DFT results

## CaLaPdPt (Amm2)
r²SCAN results
mean Ca Bader volume: 13.9 Å3
mean La Bader volume: 22.9 Å3
mean Pd Bader volume: 28.0 Å3
mean Pt Bader volume: 31.8 Å3